formula, symmetry, system, theory, density of states within about 0.2 eV of the Fermi energy [states/eV per atom]
rhombohedral SnAu5, R32, -, HISS, 0.210
(001) orthorhombic InZr2N surface, Cmcm, d_slab = 9.2 Å, r2SCAN, 0.527